First-principles data

crystal  space group  case  method  remark  result
Y3GaC  Pm-3m  r2SCAN structure  LAK + Boltzmann transport with a constant relaxation time  the same calculation in r2SCAN missed its lab check on Hall coefficients for a constant mean free path; its Fermi surface is small, so slight doping could change this greatly  ordinary R$_H$ (295 K, B → 0) -236 ×10⁻¹⁰ m³/C
the gas-phase reaction GaH2(OtBu) → GaH + tBuOH  -  -  ωB97M-V//PBE0-D3(BJ)  not checked against measurements  ΔH^‡(298 K), single step 231.7 kJ/mol; Gibbs free energy of activation at 298 K and 1 bar (one step) 229 kJ/mol; Gibbs free energy of activation at 500 K and 1 bar (one step) 227 kJ/mol; Gibbs free energy of activation at 700 K and 1 bar (one step) 227 kJ/mol
gaseous Ir(EtCp)(C2H4)  -  name: (ethylcyclopentadienyl)(ethylene)iridium  ωB97X-D3(BJ)  -  net Hirshfeld charge on the Ir atom 0.14 e; Hirshfeld group charge of the ethyl-substituted Cp ligand 0.06 e; Hirshfeld charge on the C2H4 ligand -0.20 e
beryllium–neon neutral-atom pair in isolation  -  zero of energy at infinitely separated atoms, lowest electronic state obtained  scalar-relativistic r²SCAN  not checked against measurements  V(r = 1.2 Å) 3.771 eV; V(r = 1.3 Å) 2.654 eV; V(r = 1.4 Å) 1.990 eV; V(r = 1.5 Å) 1.571 eV; V(r = 1.6 Å) 1.282 eV; V(r = 1.8 Å) 0.884 eV
halite-structured Al$_{0.75}$Sc$_{0.25}$N with a cation-site Ca occupancy of 6.25% and compensating nitrogen vacancies making up 2.08% of the N sublattice  -  stress-free, Al$_{33}$Sc$_{12}$Ca$_3$N$_{47}$ SQS supercell, one configuration  r²SCAN+rVV10  the same calculation in HSE06 missed its lab check  theoretical band gap E$_g$ (counting any defect levels) 1.0 eV
InGaZnO$_4$ in the amorphous phase  -  Zn atom (bonded to 5 O; to 4 O without the defect; 3.96 Å from the defect) at an O vacancy holding one H (charge -1; as H on metal; the missing O was bonded to 1 Ga and 2 Zn; nearest metals Ga at 1.8 Å, Zn at 2.1 Å, In at 2.5 Å, Zn at 3.0 Å and Zn at 3.4 Å)  DFT-r2SCAN  not checked against measurements; a learned potential made the glass; metals trap two of the electrons, and in HSE06 such forms are almost never as stable as charge +1; includes a lasting rearrangement of the glass; without the cell's charged background, about 0.2 eV higher per unit of positive charge; with the core hole its sign may differ  Zn 1s XPS binding energy shift (initial-state approximation) referenced to the mean of all Zn sites in the defect-free film -0.17 eV; change in the atom's initial-state Zn 1s binding energy on introducing the defect -0.62 eV
wurtzite AlN with Zn on 8.33% of the cation sites and Ti on 8.33% of the cation sites  -  (0001) film at +3% biaxial strain, one quasi-random Al40Zn4Ti4N48 cell  DFT (LDA)  not checked against measurements  ε$_{11}$^S (static, ⊥ c) 9.74; static dielectric constant along c at fixed strain 13.72
a free-standing (111) film of 3 cation layers cut from non-polar orthorhombic (Pbcn) HfO2  -  indexed on a 4.9 × 5.7 × 5.2 Å cell, bare  HSE06 on r²SCAN+rVV10 geometries  not checked against measurements; it may have no barrier to the lower form; only metastable  specific surface energy (mean of both faces) 1.3 J/m2; energy measured from that of the bulk P21/c monoclinic structure 736.9 meV per cation; vacuum-level difference ΔE$_{vac}$ between the two sides (absolute value) 0.00 eV
amorphous Ga-Zn-O with Ga:Zn = 1:2  -  O atom (bonded to 1 Ga and 2 Zn at 1.82 to 1.96 Å), defect-free quenched configuration #1  HSE06 on r²SCAN geometries  such values missed their lab check; a learned potential made the glass  C_Q(¹⁷O) 4.72 MHz
surface reaction CHOH_ads → COH_ads + H_ads on single-crystal W(110)  -  -  harmonic transition-state theory on optB88-vdW//rev-vdW-DF2  the same calculation in rev-vdW-DF2 missed its lab check on barriers  base-10 logarithm of the forward reaction rate constant in s⁻¹ at 200 °C 11.1; base-10 logarithm of the forward reaction rate constant in s⁻¹ at 300 °C 11.5; base-10 logarithm of the forward reaction rate constant in s⁻¹ at 400 °C 11.7; log10 of the backward rate constant in site⁻¹ s⁻¹ at 300 °C and unit coverages 3.2
bare r-SnO$_2$(110) (rutile phase)  -  surface Sn atom (bonded to 6 O; 1.2 Å below the surface's top heavy atom; one of 6 alike)  PBEsol ΔSCF on r²SCAN+rVV10 geometries  its lab check passed, but had no case like this  binding energy offset of the tin 3d5/2 photoemission peak from the substrate's own peak -0.49 eV
the aqueous cleavage of the Si-O bond of Si(OH)3-OTi(OH)3 (a cluster model of a silicate of Ti) by water (helped by H3PO4)  -  3 further explicit waters, etchant at 1 mol/L, associative path  r²SCAN-D4/SMD//B3LYP-D4  this method missed its lab check; in ωB97M-V/SMD it lies below a neighboring minimum, so is no barrier from that side; includes the metal's uptake of water; the metal may hold too few waters; forms with a further bridge, which can be much lower, were left out  relative Gibbs energy of TS1 (Si-O formation, 25 °C, separated reactants taken as zero) 47.8 kJ/mol